Computed values

At the rev-vdW-DF2 level, SiCl3I adsorbed on the Co/Si termination of CoSi2(110) shows a shortest I–Co bond length between adsorbate and surface of 2.68 Å, a Cl–Si bond length in the adsorbate of 2.04 Å and a Si–I bond length in the adsorbate of 2.49 Å.